| compound | symmetry | theory | result |
|---|---|---|---|
| monoclinic Cd1 Cl5 Cs1 Sn1 | C2/c | r2SCAN+rVV10 | average volume of cesium atoms by Bader partitioning 38.8 Å^3; average volume of cadmium atoms by Bader partitioning 20.4 Å^3; average volume of tin atoms by Bader partitioning 22.6 Å^3; average volume of chlorine atoms by Bader partitioning 35.7 Å^3 |
| hexagonal Ag1 Bi1 | P6_3/mmc | r2SCAN+rVV10 | average volume of silver atoms by Bader partitioning 20.4 Å^3; average volume of bismuth atoms by Bader partitioning 29.9 Å^3 |
| triclinic Ac2 Ag1 O8 Os1 | P-1 | r2SCAN | average volume of silver atoms by Bader partitioning 18.2 Å^3; average volume of actinium atoms by Bader partitioning 20.5 Å^3; average volume of osmium atoms by Bader partitioning 9.1 Å^3; average volume of oxygen atoms by Bader partitioning 12.8 Å^3 |
| monoclinic K2 Pa1 Se6 U2 | C2/m | r2SCAN+rVV10 | average volume of potassium atoms by Bader partitioning 22.2 Å^3; average volume of protactinium atoms by Bader partitioning 21.8 Å^3; average volume of uranium atoms by Bader partitioning 22.4 Å^3; average volume of selenium atoms by Bader partitioning 39.4 Å^3 |
| trigonal Al2 Rh3 Sc1 | P-3m1 | r2SCAN | average volume of scandium atoms by Bader partitioning 9.1 Å^3; average volume of rhodium atoms by Bader partitioning 21.3 Å^3; average volume of aluminum atoms by Bader partitioning 6.2 Å^3 |
| trigonal Co1 Se1 Te1 | P3m1 | r2SCAN+rVV10 | average volume of cobalt atoms by Bader partitioning 11.1 Å^3; average volume of tellurium atoms by Bader partitioning 26.3 Å^3; average volume of selenium atoms by Bader partitioning 22.8 Å^3 |
| TiVSe2I2 | Imm2 | r2SCAN+rVV10 | average volume of titanium atoms by Bader partitioning 10.6 Å^3; average volume of vanadium atoms by Bader partitioning 11.4 Å^3; average volume of selenium atoms by Bader partitioning 31.2 Å^3; average volume of iodine atoms by Bader partitioning 37.0 Å^3 |
| triclinic C6H8N12Zn | P-1 | r2SCAN+rVV10 | average volume of zinc atoms by Bader partitioning 10.6 Å^3; average volume of carbon atoms by Bader partitioning 8.4 Å^3; average volume of nitrogen atoms by Bader partitioning 13.8 Å^3; average volume of hydrogen atoms by Bader partitioning 5.4 Å^3 |